Si(100)-(2×1), with one Cl on each dimer atom, surface Si atom (bonded to Cl and 2 Si, and to C of the adsorbate; 1.8 Å below the adsorbate-free surface's top heavy atom) beside reacted MeCHO (inserted into a surface Si-Si bond), coverage 0.85 per nm² | r2SCAN ΔSCF on r2SCAN+rVV10 geometries (remark: other products may be lower) | core-level Si 2p3/2 binding energy (from the vacuum level of the adsorbate-free surface, calibrated to one measured line) 105.78 eV | core-level Si 2p3/2 binding-energy shift (relative to the substrate's own line) 0.85 eV | initial-state part of the Si 2p3/2 shift (relative to the substrate's own line) 0.41 eV | final-state (screening) part of the Si 2p3/2 shift (relative to the substrate's own line) 0.44 eV